DFT results

When the gas-phase insertion reaction of SiHCl with SiCl(CH3)3 giving CH3Si(CH3)2SiHCl2 is calculated with ωB97X-D3(BJ), the r(Si···Cl) in the product (cleaved bond) is 3.56 Å, the Mayer bond order of the broken Si-Cl bond in the product is 0.00, the Si-Si distance (new bond in the product) is 2.32 Å, the Si-Si Mayer bond order (new bond in the product) is 0.89, the product Si-Cl bond length (bond formed by the reaction) is 2.06 Å and the Mayer bond order between the newly bonded Si and Cl atoms in the product is 1.13.
When the activated complex through which MoHCl4 and SiH4 exchange ligands in the gas phase to form MoH2Cl3 and SiH3Cl (on the S = 1/2 spin surface) is calculated with ωB97X-V, the d(Si–Cl) of the forming bond is 2.52 Å and the Mayer bond order (MBO) of the Si–Cl bond being formed is 0.44.
When the product complex of the gas-phase ligand exchange ReCl5 + SiH3N(CH3)2 → Re(N(CH3)2)Cl4 + SiH3Cl (triplet) is calculated with ωB97X-D3(BJ), the r(Si–Cl) for the bond made in the reaction is 2.07 Å and the MBO(Si–Cl) for the bond formed during the reaction is 1.05.
When the reactant complex of the gas-phase ligand exchange ZnCl2 + SiH2I2 → ZnClI + SiH2ClI (singlet) is calculated with ωB97X-D3(BJ), the r(Si–Cl) for the bond made in the reaction is 3.67 Å and the MBO(Si–Cl) for the bond formed during the reaction is 0.00.
We ran ωB97X-D3(BJ) on the pre-reactive complex for gas-phase ligand exchange between RuHCl(CO)3 and SiH4 to form RuH2(CO)3 and SiH3Cl (calculated as a singlet) and found that its r(Si–Cl) for the bond made in the reaction is 3.05 Å and its MBO(Si–Cl) for the bond formed during the reaction is 0.09.
We ran ωB97X-D3(BJ) on the gas-phase ligand-exchange reaction SiH2I2 + TiCl4 → SiHClI2 + TiHCl3 and found that its distance between the newly bonded Si and Cl atoms in the first product is 2.03 Å, its Mayer bond order of the first product's new silicon–chlorine bond is 1.21, its Hirshfeld stockholder charge on the first product's silicon atom is 0.25 e, its Ti-H distance (new bond, second product) is 1.65 Å, its Ti-H Mayer BO (bond formed, product 2) is 0.97 and its q(Ti) (Hirshfeld, second product) is 0.44 e.
When the gas-phase insertion reaction of GeH2 with SiH2Cl2 giving GeH2ClSiH2Cl is calculated with ωB97X-D3(BJ), the length of the reacting Si–Cl bond in the first reactant is 2.04 Å, the Mayer bond index for the Si-Cl bond that reacts in the first reactant is 1.18 and the Hirshfeld partial charge on the Si atom of the first reactant is 0.35 e.
When a protonolysis intermediate (SiHCl(NH2)2 + NH3 → SiH(NH2)3 + HCl, gas phase) (spin singlet, having only the reactant's H-N and the product's Si-N among the reacting bonds) is calculated with ωB97X-D3(BJ), the length of the Si–Cl bond that is cleaved in the reaction is 3.22 Å, the Mayer bond order (MBO) of the Si–Cl bond cleaved during the reaction is 0.12, the length of the H–N bond that is cleaved in the reaction is 1.10 Å, the Mayer bond order (MBO) of the H–N bond cleaved during the reaction is 0.73, the r(Si–N) for the bond made in the reaction is 1.85 Å and the MBO(Si–N) for the bond formed during the reaction is 0.83.